Simulation summary

Within r2SCAN meta-GGA, monoclinic TiTa2NbC4 [C2/m] (under uniaxial strain of -1% in the [100] direction) is found to have a DOS within ~0.2 eV of EF of 0.310 states/eV per atom, a total energy per atom referenced to zero strain of 1.737 meV/atom and a σ (uniaxial, tension positive) of -4.993 GPa.
monoclinic BiSbSTe2 [Cm] (+0.8% (100) biaxial strain) was studied in PBE+D3(BJ), where its d_max from S to its first coordination shell equals 3.044 angstrom and its strain perpendicular to the (100) plane equals -0.873 %.
CdZnGa4O8 [C2/m] was studied in PBE+D3 (remark: doubtful), where its mh* (harmonic average over directions) equals 1.645 m_0.
hexagonal Zr4ZnGeC2 [P-6m2] was studied in r²SCAN+rVV10, where its DOS within ~0.2 eV of EF equals 0.493 states/eV per atom.
TaZnB4 [Pmmm] (on the lattice of TaAlB4) was studied in MACE-MPA-0 (machine-learned potential), where its Voigt–Reuss–Hill shear modulus equals 106.2 GPa and its Young's modulus (Voigt–Reuss–Hill average) equals 280.6 GPa.
Within GGA-PBEsol, rhombohedral TiZn [R-3m] is found to have a mean atomic volume of 15.1 Å³ per atom.
Within PBE0@PBE, monoclinic ordered Cd0.25Mg0.5Zn0.25S0.75Se0.25 [Cm] ((001) plane strained biaxially by +2.4%, remaining dimensions unchanged) is found to have a calculated energy band gap of 3.52 eV.
Within MACE-MPA-0 (machine-learned potential), monoclinic CoPt2NiAl4 [Pm] is found to have a bulk modulus of 166 GPa.
monoclinic Sb5AlP6 [Pm] was studied in PET-OMat-S (machine-learned potential), where its formation energy from the elements equals 0.04 eV per atom.
Within GW (G0W0@PBE), rhombohedral ordered Ge0.25Si0.75 [R3m] is found to have a calculated energy band gap of 1.04 eV.
SnWS2Se2 [P-6m2] was studied in rev-vdW-DF2, where its formation energy from the elements equals -0.33 eV per atom.
Within GGA-PBEsol, trigonal ordered Cd0.5Hg0.5BeS2 [P3m1] (+1.5% axial strain along [0001] at fixed cross-section) is found to have a lowest zone-centre optic mode frequency (negative when imaginary) of 26.97 1/cm.